DFT results

Compound & Functional & Remark & Closest Ta separation at the energetically most favourable adsorption site [Å] & had at the global-minimum site (zero at the clean surface's outermost atom) [Å] & Bader charge at the most stable site [e] & Unsigned Hirshfeld spin moment of the adatom in its ground-state adsorption site [Bohr magnetons] \\
\hline
single tungsten adatom on Ta(110) whose surface layer is a quarter Mg & r2SCAN+rVV10 & the adatom is metastable, as it's lower once it enters or rearranges the surface; the added element's arrangement is assumed & 2.51 & 1.14 & -0.92 & 0.00 \\